At the PBE+D3(BJ) level, Ga substituting for Pb in 2H-PbI2 [P-3m1] (under -0.75% of biaxial strain in the (0001) plane, 1 in 9) shows a substitution energy of 1.2 eV.
According to MACE-MPA-0 (machine-learned potential), S incorporated on the N sublattice in 3C-AlN (1 out of 27) has a substitution energy of 2.4 eV.